the gas-phase addition Mo((CH3)3CN)2Cl2 + SiH4 → Mo((CH3)3CNH)((CH3)3CN)(SiH3)Cl2; transition-state theory with Eckart tunneling on ωB97M-V//ωB97X-D3(BJ) (remark: not checked against measurements; may be far slower at low pressure); decadic logarithm of the reaction rate constant in cm³ per molecule per second at 100 °C in the high-pressure limit -31.1; decadic logarithm of the reaction rate constant in cm³ per molecule per second at 200 °C in the high-pressure limit -27.5; decadic logarithm of the reaction rate constant in cm³ per molecule per second at 300 °C in the high-pressure limit -25.1; decadic logarithm of the reaction rate constant in cm³ per molecule per second at 400 °C in the high-pressure limit -23.4
gas-phase proton-transfer reaction SnCl4 + PH3 → Sn(PH2)Cl3 + HCl; transition-state theory with Eckart tunneling on PW6B95-D3(BJ)//ωB97X-D3(BJ) (remark: the same calculation in ωB97M-V missed its lab check on rates); decadic logarithm of the reaction rate constant in cm³ per molecule per second at 100 °C in the high-pressure limit -28.1; decadic logarithm of the reaction rate constant in cm³ per molecule per second at 200 °C in the high-pressure limit -24.9; decadic logarithm of the reaction rate constant in cm³ per molecule per second at 300 °C in the high-pressure limit -22.7; decadic logarithm of the reaction rate constant in cm³ per molecule per second at 400 °C in the high-pressure limit -21.1
gas-phase abstraction MoH2(EtCp)2 + CH3 → MoH(EtCp)2 + CH4; transition-state theory with Eckart tunneling on PW6B95-D3(BJ)//ωB97X-D3(BJ) (remark: not checked against measurements); decadic logarithm of the reaction rate constant in cm³ per molecule per second at 100 °C in the high-pressure limit -13.2; decadic logarithm of the reaction rate constant in cm³ per molecule per second at 200 °C in the high-pressure limit -13.1; decadic logarithm of the reaction rate constant in cm³ per molecule per second at 300 °C in the high-pressure limit -13.1; decadic logarithm of the reaction rate constant in cm³ per molecule per second at 400 °C in the high-pressure limit -13.0
oxidative addition Ir(acac)(CO)2 (g) + GeH4 (g) → IrH(GeH3)(acac)(CO)2 (g), acac: acetylacetonate; transition-state theory with Eckart tunneling on r2SCAN-D4//ωB97X-D3(BJ) (remark: the same calculation in ωB97M-V missed its lab check on rates; may be far slower at low pressure); decadic logarithm of the reaction rate constant in cm³ per molecule per second at 100 °C in the high-pressure limit -22.8; decadic logarithm of the reaction rate constant in cm³ per molecule per second at 200 °C in the high-pressure limit -20.8; decadic logarithm of the reaction rate constant in cm³ per molecule per second at 300 °C in the high-pressure limit -19.5; decadic logarithm of the reaction rate constant in cm³ per molecule per second at 400 °C in the high-pressure limit -18.6
gas-phase proton-transfer reaction In(CH3)3 + CH3SH → In(CH3S)(CH3)2 + CH4; transition-state theory with Eckart tunneling on CCSD(T)//ωB97X-D3(BJ) (remark: the same calculation in ωB97M-V missed its lab check on rates; its basis overbinds saddles with such heavy atoms, so the barrier is probably too low); decadic logarithm of the reaction rate constant in cm³ per molecule per second at 100 °C in the high-pressure limit -19.5; decadic logarithm of the reaction rate constant in cm³ per molecule per second at 200 °C in the high-pressure limit -18.6; decadic logarithm of the reaction rate constant in cm³ per molecule per second at 300 °C in the high-pressure limit -17.9; decadic logarithm of the reaction rate constant in cm³ per molecule per second at 400 °C in the high-pressure limit -17.3
gas-phase abstraction Rh(EtCp)(cod) + CH3 → Rh(cyclo[C(CHCH3)CHCHCHCH])(cod) + CH4, cod: 1,5-cyclooctadiene; transition-state theory with Eckart tunneling on PW6B95-D3(BJ)//ωB97X-D3(BJ) (remark: not checked against measurements); decadic logarithm of the reaction rate constant in cm³ per molecule per second at 100 °C in the high-pressure limit -16.9; decadic logarithm of the reaction rate constant in cm³ per molecule per second at 200 °C in the high-pressure limit -16.3; decadic logarithm of the reaction rate constant in cm³ per molecule per second at 300 °C in the high-pressure limit -15.8; decadic logarithm of the reaction rate constant in cm³ per molecule per second at 400 °C in the high-pressure limit -15.4
gas-phase oxidative addition MoHCp(CO)2 + CH4 → MoH2(CH3)Cp(CO)2; transition-state theory with Eckart tunneling on r2SCAN-D4//ωB97X-D3(BJ) (remark: the same calculation in ωB97M-V missed its lab check on rates; may be far slower at low pressure); decadic logarithm of the reaction rate constant in cm³ per molecule per second at 100 °C in the high-pressure limit -13.8; decadic logarithm of the reaction rate constant in cm³ per molecule per second at 200 °C in the high-pressure limit -13.7; decadic logarithm of the reaction rate constant in cm³ per molecule per second at 300 °C in the high-pressure limit -13.5; decadic logarithm of the reaction rate constant in cm³ per molecule per second at 400 °C in the high-pressure limit -13.4
the gas-phase protolysis Hf(CH3O)Cl3 + CH3OH → Hf(CH3O)2Cl2 + HCl; transition-state theory with Eckart tunneling on r2SCAN-D4//ωB97X-D3(BJ) (remark: the same calculation in ωB97M-V missed its lab check on rates); decadic logarithm of the reaction rate constant in cm³ per molecule per second at 100 °C in the high-pressure limit -14.2; decadic logarithm of the reaction rate constant in cm³ per molecule per second at 200 °C in the high-pressure limit -14.2; decadic logarithm of the reaction rate constant in cm³ per molecule per second at 300 °C in the high-pressure limit -14.1; decadic logarithm of the reaction rate constant in cm³ per molecule per second at 400 °C in the high-pressure limit -14.1
vapor-phase conversion of Mo(C2H5)Cl3 and Zn(C2H5)2 into Mo(C2H5)2Cl2 and Zn(C2H5)Cl by exchange of ligands; transition-state theory with Eckart tunneling on PW6B95-D3(BJ)//ωB97X-D3(BJ) (remark: not checked against measurements; overstated, as the saddle lies below the reactants); decadic logarithm of the reaction rate constant in cm³ per molecule per second at 100 °C in the high-pressure limit -16.9; decadic logarithm of the reaction rate constant in cm³ per molecule per second at 200 °C in the high-pressure limit -16.8; decadic logarithm of the reaction rate constant in cm³ per molecule per second at 300 °C in the high-pressure limit -16.8; decadic logarithm of the reaction rate constant in cm³ per molecule per second at 400 °C in the high-pressure limit -16.7
gas-phase abstraction Pt(CH3)3Cp + O → Pt(CH2)(CH3)2Cp + OH; transition-state theory with Eckart tunneling on PBE0-D3(BJ)//ωB97X-D3(BJ) (remark: not checked against measurements); decadic logarithm of the reaction rate constant in cm³ per molecule per second at 100 °C in the high-pressure limit -10.1; decadic logarithm of the reaction rate constant in cm³ per molecule per second at 200 °C in the high-pressure limit -10.5; decadic logarithm of the reaction rate constant in cm³ per molecule per second at 300 °C in the high-pressure limit -10.7; decadic logarithm of the reaction rate constant in cm³ per molecule per second at 400 °C in the high-pressure limit -10.9
oxidative addition Ir(CH2CHCH2)(CO)2(g) + SiH4(g) → IrH(CH2CHCH2)(SiH3)(CO)2(g); transition-state theory with Eckart tunneling on CCSD(T)//ωB97X-D3(BJ) (remark: the same calculation in ωB97M-V missed its lab check on rates; overstated, as the saddle lies below the reactants; may be far slower at low pressure; its basis overbinds saddles with such heavy atoms, so the barrier is probably too low); decadic logarithm of the reaction rate constant in cm³ per molecule per second at 100 °C in the high-pressure limit -13.3; decadic logarithm of the reaction rate constant in cm³ per molecule per second at 200 °C in the high-pressure limit -13.1; decadic logarithm of the reaction rate constant in cm³ per molecule per second at 300 °C in the high-pressure limit -13.0; decadic logarithm of the reaction rate constant in cm³ per molecule per second at 400 °C in the high-pressure limit -12.9
oxidative addition W(CO)5(g) + HBr(g) → WHBr(CO)5(g); transition-state theory with Eckart tunneling on ωB97M-V//ωB97X-D3(BJ) (remark: this method missed its lab check on rates; in ωB97M-V at 300 °C it's limited by collisions, so only an upper bound; part of the path wasn't followed, so the barrier may be higher; overstated, as the saddle lies below the reactants; may be far slower at low pressure); decadic logarithm of the reaction rate constant in cm³ per molecule per second at 100 °C in the high-pressure limit -9.6; decadic logarithm of the reaction rate constant in cm³ per molecule per second at 200 °C in the high-pressure limit -9.5; decadic logarithm of the reaction rate constant in cm³ per molecule per second at 300 °C in the high-pressure limit -9.5; decadic logarithm of the reaction rate constant in cm³ per molecule per second at 400 °C in the high-pressure limit -9.6